First-principles data

RPBE-D3//r²SCAN+rVV10 predicts that MeCHO adsorbed on hydroxylated α-Al2O3(0001), with 15.3 bridging OH per nm² (non-dissociative adsorption, θ = 0.73 nm⁻²) (remark: not checked against measurements) has an E_ads (negative for stable adsorption) of -0.53 eV.